* Mn2FeO4 (I41/amd): r2SCAN+U saturation magnetization 0.60 T [expt.: Mn2FeO4 (spinel): saturation moment per atom 0.221 μB]
* trigonal LiMnPuO6 (No. 163): r2SCAN+U saturation magnetization 0.45 T
* tetragonal MnIr8 (No. 139): r²SCAN saturation magnetization 0.11 T, Fermi-level spin polarization 5 %
* double perovskite NiMnIn2O6: r2SCAN+U saturation magnetization 0.56 T